* trigonal Cd(ClO4)2 (P-3m1): HSE06 hybrid DFT HSE06 mean in-plane hole mass 7.70 m_0
* orthorhombic thallium(I) fluoride (Cmcm): HSE06 hybrid DFT HSE06 mean in-plane hole mass 0.74 m_0